Calculated properties

CaZnRuSi2 [I-4m2] by rSCAN (remark: doubtful: it includes the strain energy of another functional's geometry) => ΔHf -0.5 eV per atom
KYSeTe [R3m] by r2SCAN => ΔHf -1.9 eV per atom